DFT results

[r2SCAN+rVV10] Fe (110) in contact with Ti-terminated PbTiO3 (100) (remark: this method failed a lab check: a work of adhesion's change between two substrates): interfacial work of separation = 1.92 J m-2, min(W_sep, 2γ_metal) = 1.92 J m-2, contact angle = 109 °
[r2SCAN+rVV10] R-3 Mo3Te4(10-11) on I4/mmm In(001): interfacial work of separation = 0.85 J m-2, shortest distance across the interface = 2.99 angstrom, work function of Mo3Te4 minus that of In = 0.99 eV
[r2SCAN+rVV10] film of tetragonal Hf3Te2 (001) on orthorhombic Ni3B (011): interfacial work of separation = 1.44 J m-2, shortest distance across the interface = 2.42 angstrom, work function of Hf3Te2 minus that of Ni3B = -0.74 eV
[r2SCAN+rVV10] film of orthorhombic Mo2C (010) on cubic V3Si (110): interfacial work of separation = 6.05 J m-2, shortest distance across the interface = 1.95 angstrom, work function of Mo2C minus that of V3Si = 0.48 eV
[r2SCAN+rVV10] film of CsCl-type TmTl (110) on cubic La2O3 (110) (remark: this method failed a lab check: work of separation): interfacial work of separation = 1.51 J m-2
[r2SCAN+rVV10] film of anti-ThCr2Si2-type Gd2BiO2 (103) on orthorhombic VB (010): interfacial work of separation = 2.41 J m-2, shortest distance across the interface = 1.88 angstrom, work function of Gd2BiO2 minus that of VB = -0.47 eV
[r2SCAN+rVV10] P-3m1 HfTe2(0001) on I-42d CdGeAs2(110) (remark: this method failed a lab check: work of separation): interfacial work of separation = 0.24 J m-2
[r2SCAN+rVV10] W (110) in contact with C-terminated W2C (110): interfacial work of separation = 4.45 J m-2, min(W_sep, 2γ_metal) = 4.45 J m-2, contact angle = 82 °, interface spacing = 1.45 angstrom
[r2SCAN+rVV10] Au (111) in contact with NiGe (111): interfacial work of separation = 2.06 J m-2, min(W_sep, 2γ_metal) = 2.06 J m-2, contact angle = 47 °, interface spacing = 2.10 angstrom
[r2SCAN+rVV10] film of tetragonal Sr3SiO5 (101) on monoclinic ZrO2 (11-1): interfacial work of separation = 2.03 J m-2, shortest distance across the interface = 1.99 angstrom, interface dipole = -1.74 eV
[r2SCAN+rVV10] Ti(0001) on Al2O3(100) (β-gallia structure) (remark: this method failed its lab check): interfacial work of separation = 1.33 J m-2, min(W_sep, 2γ_metal) = 1.33 J m-2, contact angle = 116 °; vs measured: Ti on Al2O3: work of adhesion = 2.01 J/m² (single crystal, (0001) face, liquid metal)
[r2SCAN+rVV10] Os(0001) on Mo2C(111) (ζ-Fe2N structure): interfacial work of separation = 4.20 J m-2, min(W_sep, 2γ_metal) = 4.20 J m-2, contact angle = 81 °, interface spacing = 1.76 angstrom
[r2SCAN+rVV10] film of half-Heusler NbFeSb (110) on tetragonal AlInAs2 (100) [zincblende (110)]: interfacial work of separation = 2.45 J m-2, shortest distance across the interface = 2.37 angstrom, interface dipole = -0.09 eV
[r2SCAN+rVV10] P6/mmm HfB2(10-11) on Ibam SiSe2(110) (remark: this method failed a lab check: work of separation): interfacial work of separation = 0.67 J m-2
[r2SCAN+rVV10] P63/mmc Tl(10-10) on Fm-3m KF(100) (remark: this method failed a lab check: work of separation): interfacial work of separation = 0.24 J m-2
[r2SCAN+rVV10] film of hexagonal Pd2Si (11-21) on fcc Rh (111): interfacial work of separation = 4.17 J m-2, shortest distance across the interface = 2.32 angstrom, work function of Pd2Si minus that of Rh = -0.14 eV
[r2SCAN+rVV10] film of C15 MgCu2 (111) on hexagonal C (0001): interfacial work of separation = 0.48 J m-2, shortest distance across the interface = 2.88 angstrom, work function of MgCu2 minus that of C = 0.20 eV
[r2SCAN+rVV10] film of tetragonal ZnGa2Te4 (100) on tetragonal Cu2CdGeSe4 (001): interfacial work of separation = 0.32 J m-2, shortest distance across the interface = 2.61 angstrom, interface dipole = -0.63 eV
[r2SCAN+rVV10] film of monoclinic CaTiSiO5 (100) on orthorhombic BaPdS2 (010): interfacial work of separation = 0.53 J m-2, shortest distance across the interface = 2.72 angstrom, interface dipole = 0.66 eV
[r2SCAN+rVV10] film of trigonal Ag2F (10-10) on orthorhombic CuSbS2 (001) (remark: this method failed a lab check: work of separation): interfacial work of separation = 0.86 J m-2
[r2SCAN+rVV10] film of perovskite GdGaO3 (001) on cubic PrN (100): interfacial work of separation = 1.00 J m-2, shortest distance across the interface = 2.33 angstrom, interface dipole = 0.19 eV
[r2SCAN+rVV10] P4/nmm SnO(001) on Amm2 SrNb6O16(010): interfacial work of separation = 0.54 J m-2, shortest distance across the interface = 2.12 angstrom, interface dipole = -1.28 eV
[r2SCAN+rVV10] P63/mmc La(0001) on Cmc21 WP2(010): interfacial work of separation = 2.86 J m-2, shortest distance across the interface = 2.86 angstrom, work function of La minus that of WP2 = -1.56 eV
[r2SCAN+rVV10] film of cubic Y2O3 (110) on rhombohedral CaCN2 (01-12): interfacial work of separation = 1.53 J m-2, shortest distance across the interface = 2.32 angstrom, interface dipole = -1.00 eV